First-principles data

Na3VB6O13 (P2_12_12_1) by RPBE (remark: it relaxed far from the starting structure) => formation energy -2.26 eV/atom
1T-nickel ditelluride (P-3m1) by revPBE+D3 (remark: D3 may have made this false) => magnetization M 0.00 Bohr magnetons per atom